{"formula": "Al2SnSe (aluminum tin selenide)", "sg": "I-42d, No. 122", "xc": "PET-OMAD-S+D3(BJ) (machine-learned potential)", "bulk modulus [GPa]": 54}
{"formula": "intermetallic Y2Cu8AlGa3", "sg": "P-4m2, No. 115", "xc": "SevenNet-l3i5 (machine-learned potential)", "bulk modulus [GPa]": 109}